DFT results

Q: What does r²SCAN give for a Ga atom (with a share of the trapped electrons; neighbours O at 1.86, 1.88 and 2.12 Å; nearest metal Ga at 2.37 Å; 1.75 Å from the defect) at an O vacancy with one H 3.0 Å away (charge -1; as H on metal; the missing O was bonded to 3 Ga; the metals nearest to the vacant site are Ga at 1.0 Å, Ga at 1.8 Å, Ga at 2.5 Å, Ga at 3.0 Å and Ga at 3.2 Å) in amorphous Ga2O3 (remark: a learned potential made the glass; metals trap two of the electrons; includes a lasting rearrangement of the glass)?
A: The gain of s electrons in the atom's sphere (relative to the same atom without the defect) is 0.10.

Task: estimate the r2SCAN-D4/SMD//B3LYP-D4 with no outer waters result for the aqueous conversion of [Ga(C6H19N4)(OH)(H2O)2]³⁺ (octahedral, singlet, ligand bound by 3 amine N, protonated at amine N) to [Ga(C6H19N4)(OH)(H2O)]³⁺ (trigonal bipyramidal, singlet, ligand bound by 3 amine N, protonated at amine N) (balanced by liquid water; ligand, in any protonation state: triethylenetetramine) (remark: not checked against measurements).
Answer: standard Gibbs energy change at 25 °C 17.3 kJ/mol

Q: What does r²SCAN give for a vacant O site with NH introduced, near the interface of amorphous SiO₂ on amorphous InGaZnO₄ (6.4 Å into the amorphous InGaZnO4 from interface 1) (remark: one site in one model; a metastable level in HSE06; the glass itself may hold the carrier; the passivant doesn't stay bonded at the defect; a nearby site is lower; a lower state of another sort isn't counted; includes a wider rearrangement of the stack; an unsure charge correction; the same calculation in HSE06 missed its lab check)?
A: The transition level above valence band of amorphous InGaZnO4 (+6/+5) is 0.86 eV.

Q: What does LAK on r2SCAN geometries give for an O atom (bonded to 4 In; 3.32 Å from the defect) at an O vacancy with one H 4.0 Å away (charge -1; as H on metal; the missing O was bonded to 2 In and 2 Zn; the metals nearest to the vacant site are Ga at 1.6 Å, In at 1.6 Å, Zn at 2.1 Å, Ga at 3.2 Å and Zn at 3.4 Å) in amorphous oxide with a metal composition of In:Ga:Zn = 3:1:1 (remark: such values missed their lab check; a learned potential made the glass; it may ionize in a larger cell; metals trap two of the electrons, and in HSE06 such forms are almost never as stable as charge +1)?
A: The quadrupole coupling C_Q of ¹⁷O is -1.95 MHz.

Q: What does r2SCAN+rVV10 give for a surface Ru atom (bonded to 9 Ru, and to N of the adsorbate; 0.1 Å above the adsorbate-free surface's top heavy atom; one of 3 alike) beside intact adsorbed Ta(NtBu)(NEt2)3 on bare Ru(0001) slab (coverage 0.63 per nm²)?
A: The shortest bond length Ru-Ru is 2.65 Å, the longest bond length Ru-Ru is 2.81 Å and the bond length Ru-N (to the adsorbate) is 2.18 Å.

Task: estimate the rev-vdW-DF2//r2SCAN+rVV10 result for MgCp2 adsorbed on amorphous HfO2 with 6.7 F per nm² (coverage 0.84 per nm², intact) (remark: not checked against measurements; partly dissociated, with a bond stretched by over 18%; one small patch, and a learned potential made the glass; the surface is metastable, as it has a lower form; a bond of the surface opens).
Answer: adsorption energy (negative if bound) -1.18 eV

Q: What does RPBE//rev-vdW-DF2 give for the surface reaction HCOOH_ads → CHOH_ads + O_ads on Mo(321) with 6.3 × 10¹⁴ cm⁻² of preadsorbed Br (1.11 nm² cell) (remark: not checked against measurements)?
A: The reaction energy (each species adsorbed separately) is -1.22 eV.

Task: estimate the r²SCAN result for a Rhᵢ center in Ta (P4₂/mnm).
Answer: Bader charge of Rh -1.75 e, magnetic moment of Rh 0 μB, relaxation volume 18.3 Å³ and shortest Rh-Ta distance 2.33 Å